DFT results

Calculations on ordered Ga0.5Al0.5P0.375As0.625 (Pm) with PBEsol yield a lattice constant a of 6.829 Å, a lattice constant b of 3.939 Å and a cell parameter along the c axis of 12.96 Å.

With PET-MAD-S 1.6 (machine-learned potential), we obtain for ordered In0.5Ga0.5Sb (P3m1) an average volume per atom of 32.0 Å³ per atom.

Calculations on a sheet of PtSe2 with PBE yield an ionization potential of 5.78 eV.

With revPBE, we obtain for potassium hydrosulfide (P21/m) a calculated bandgap energy of 3.63 eV.